Calculated properties

crystal	symmetry	method	result
InVI4	C2/m	r2SCAN+U+rVV10	mean Bader atomic volume of indium 22.7 Å3; mean Bader atomic volume of vanadium 13.4 Å3; mean Bader atomic volume of iodine 44.1 Å3
C12H19N3O2	P-1, #2	r2SCAN+rVV10	mean Bader atomic volume of carbon 7.7 Å3; mean Bader atomic volume of hydrogen 6.4 Å3; mean Bader atomic volume of oxygen 17.8 Å3; mean Bader atomic volume of nitrogen 13.5 Å3
CrTiTaO6	P42nm	r2SCAN+U	mean Bader atomic volume of chromium 7.7 Å3; mean Bader atomic volume of titanium 6.8 Å3; mean Bader atomic volume of tantalum 8.9 Å3; mean Bader atomic volume of oxygen 12.2 Å3
PtZn5	Cmmm, #65	r2SCAN	mean Bader atomic volume of platinum 20.2 Å3; mean Bader atomic volume of zinc 12.7 Å3
C4H7GaO8	Ibam	r2SCAN+rVV10	mean Bader atomic volume of gallium 6.9 Å3; mean Bader atomic volume of hydrogen 2.9 Å3; mean Bader atomic volume of carbon 5.6 Å3; mean Bader atomic volume of oxygen 16.1 Å3
GeInPt	P4/nmm, #129	r2SCAN	mean Bader atomic volume of platinum 23.6 Å3; mean Bader atomic volume of indium 19.6 Å3; mean Bader atomic volume of germanium 16.6 Å3
Ag3FePd6	P21/m, #11	r2SCAN	mean Bader atomic volume of iron 10.5 Å3; mean Bader atomic volume of palladium 16.1 Å3; mean Bader atomic volume of silver 15.6 Å3
Au2CaSc	P4/mmm, #123	r2SCAN	mean Bader atomic volume of calcium 14.0 Å3; mean Bader atomic volume of scandium 10.9 Å3; mean Bader atomic volume of gold 30.3 Å3
Co2VGa	Fm-3m	r2SCAN	mean Bader atomic volume of cobalt 12.5 Å3; mean Bader atomic volume of vanadium 9.6 Å3; mean Bader atomic volume of gallium 12.1 Å3
Ca2Ge4Pt3Sc	P-4m2, #115	r2SCAN	mean Bader atomic volume of calcium 13.9 Å3; mean Bader atomic volume of scandium 11.3 Å3; mean Bader atomic volume of platinum 26.2 Å3; mean Bader atomic volume of germanium 19.5 Å3
NH4CuPO4·H2O	P21/c, #14	r2SCAN+U+rVV10	mean Bader atomic volume of nitrogen 16.0 Å3; mean Bader atomic volume of hydrogen 2.1 Å3; mean Bader atomic volume of copper 10.1 Å3; mean Bader atomic volume of phosphorus 2.8 Å3; mean Bader atomic volume of oxygen 15.1 Å3
Ag2InPtSc4	R-3m, #166	r2SCAN	mean Bader atomic volume of scandium 11.8 Å3; mean Bader atomic volume of platinum 31.9 Å3; mean Bader atomic volume of silver 25.8 Å3; mean Bader atomic volume of indium 28.8 Å3